| Compound | Space group | Method | Theoretical density [g/cm^3] | ΔE vs. competing phases [meV per atom] | Cohesive energy E_c [eV per atom] |
|---|---|---|---|---|---|
| Mg2ZnP2 | P3m1, no. 156 | r2SCAN+rVV10 | 3.22 | 12 | 3.12 |